Crystal, System, Theory, Remark, Result
atomic neon (one atom) on free-standing pristine ML 1H-WSe₂, at the maximum of the minimum-energy path through the sheet, r²SCAN+rVV10, -, theoretical gap between the filled and empty levels at Γ (in a periodic sheet of 81 atoms) 0.98 eV
single H₂S molecule on pristine free-standing 2D SiO₂ (hexagonal bilayer), at the maximum of the minimum-energy path through the sheet, HSE06-D3(BJ) on r²SCAN+rVV10 geometries, -, theoretical gap between the filled and empty levels at Γ (in a periodic sheet of 84 atoms) 5.41 eV
free-standing pristine monolayer h-BN, in a periodic sheet of 72 atoms, HSE06-D3(BJ) on r²SCAN+rVV10 geometries, -, theoretical gap between the filled and empty levels at Γ 5.65 eV
one O atom on free-standing monolayer 1H-MoS2 with O in place of one S of the upper face, where it lands from above, HSE06-D3(BJ) on r²SCAN+rVV10 geometries, -, theoretical gap between the filled and empty levels at Γ (in a periodic sheet of 81 atoms) 2.12 eV
atomic argon (one atom) on free-standing pristine ML 1H-MoSe₂, at the maximum of the minimum-energy path through the sheet, r²SCAN+rVV10, -, theoretical gap between the filled and empty levels at Γ (in a periodic sheet of 81 atoms) 0.66 eV
"one H2 molecule on free-standing monolayer 1H-MoS2 with two S vacancies, one in each face and as close as they can be", noncovalently adsorbed, HSE06-D3(BJ) on r²SCAN+rVV10 geometries, the molecule can also react with the sheet, theoretical gap between the filled and empty levels at Γ (in a periodic sheet of 79 atoms) 1.69 eV
"one HF molecule on free-standing monolayer 1H-WSe2 with two Se vacancies, one in each face and as close as they can be", noncovalently adsorbed, HSE06-D3(BJ) on r²SCAN+rVV10 geometries, the molecule can also react with the sheet, theoretical gap between the filled and empty levels at Γ (in a periodic sheet of 79 atoms) 1.65 eV
free-standing h-BN monolayer with one N vacancy and one Se atom on its surface, "the relaxed defect's two sides differ, and one is called the upper, where it lands from below", r²SCAN+rVV10, -, theoretical gap between the filled and empty levels at Γ (in a periodic sheet of 71 atoms) 1.17 eV